Computed values

CdZn2S3 in P63mc, Al substituting for Zn (site 2 of 2), 1 in 16 / HSE / calculated largest energy gap near the Fermi level 2.421 eV / calculated energy gap between occupied and unoccupied states 0.000 eV
CaFeTaO$_5$ in #15, neutral iron-on-calcium antisite, supercell size: 32 atoms / HSE / calculated energy gap between occupied and unoccupied states 1.826 eV / net spin magnetisation per cell 4 μ_B / highest spin moment of any atom 4.119 μ_B
Cu$_4$Ge in #87 / r2SCAN+SOC / mean density of states in a window of roughly ±0.4 eV centred on E$_F$ 0.252 states/eV per atom
K$_2$Rb$_3$AuO$_2$Te in #25 / PBEsol+D3(BJ) / m$_h$* (harmonic average over directions) 1.692 m_0 / mixing enthalpy with respect to P4/mmm K$_5$AuO$_2$Te and P4/mmm Rb$_5$AuO$_2$Te 7.655 meV/atom
MgYSc2O in P4/mmm, neutral Mg-on-Y antisite, 30-atom cell / r²SCAN / mean density of states in a window of roughly ±0.4 eV centred on E$_F$ 0.692 states/eV per atom
Hf$_4$GaSnN$_2$ in #187, neutral gallium-on-hafnium antisite (site 1 of 2), pure-element reservoirs, 32-atom supercell / r²SCAN (remark: doubtful) / defect formation energy 3.42 eV
Ba$_2$Al$_3$GaO$_8$ in #143 / GGA-PBEsol (remark: doubtful: the cell and its end members may not have kept one structure) / mixing enthalpy with respect to P6322 BaAl$_2$O$_4$ and P6322 BaGa$_2$O$_4$ 1.841 meV/atom
AgZnGa in P3m1 / LDA (remark: doubtful: it includes the strain energy of another functional's geometry) / enthalpy of formation 0.01 eV/atom